* m-HfO<sub>2</sub>, Ba-Nb pair (Ba<sub>Hf</sub>–Nb<sub>Hf</sub>), charge 0, spin 1/2, about C1 symmetry, nucleus: Ba with 8 O at 2.41 to 3.27 Å, part of the defect, 4.42 Å from the atom with the most spin: HSE06 (remark: this charge is never the stable one) C<sub>Q</sub>(¹³⁷Ba) -115 MHz, η<sub>Q</sub> 0.62, local spin population from Voronoi analysis 0.022 electrons, s-orbital spin population in the atom's PAW sphere 0.002 electrons, p-projected spin magnetization within the atom's PAW sphere 0.015 electrons, integrated d spin density inside the atomic PAW sphere 0.008 electrons